DFT results

At the r2SCAN level, a Zn atom (neighbours O at 1.97, 2.05, 2.17 and 2.49 Å; H at 1.63 Å; nearest metal Ga at 2.90 Å; 1.63 Å from the defect) at an O vacancy with one H 2.5 Å away (charge -1; as H on metal; the missing O was bonded to 1 Ga and 2 Zn; the metals nearest to the vacant site are Ga at 1.6 Å, Zn at 1.7 Å, Zn at 2.2 Å, Ga at 2.9 Å and Ga at 3.3 Å) in amorphous gallium-zinc oxide (1:1 Ga:Zn) (remark: such values missed their lab check; a learned potential made the glass; metals trap two of the electrons) shows a zinc-67 quadrupolar coupling C_Q of -25.7 MHz and an EFG asymmetry parameter η of 0.64.
At the HSE06 on r2SCAN geometries level, a Zn atom (bonded to 4 O; 3.37 Å from the defect) at interstitial H (charge -1; as H on metal; nearest metals In at 1.8 Å, Zn at 1.8 Å, Zn at 2.8 Å, Zn at 2.9 Å and Zn at 3.0 Å) in amorphous indium-zinc oxide (1:5 In:Zn) (remark: such values missed their lab check; a learned potential made the glass; usually not the lowest form at this charge) shows a zinc-67 quadrupolar coupling C_Q of 25.0 MHz.